* monoclinic Ta2YLaO8 in P2, W_Ta center (site 1 of 2), 1 in 4: PBE net spin moment of the cell 1 μB, largest spin moment on one atom 0.862 μB
* tetragonal RbKH2 in P4/mmm, O_H center, 5% O: PBEsol (remark: doubtful: the moment doesn't fit the electron count, so bands are partly filled on this k-mesh) net spin moment of the cell 0.555 μB, largest spin moment on one atom 0.135 μB
* Mg2CdZn2O5 in Cm, neutral Zn vacancy (site 1 of 2), 30-atom cell: r2SCAN+D4 net spin moment of the cell 2 μB, largest spin moment on one atom 0.370 μB
* monoclinic TiCoLi2O4 in C2/m, Ni_Li center, 25% Ni: r2SCAN net spin moment of the cell 7 μB, largest spin moment on one atom 2.363 μB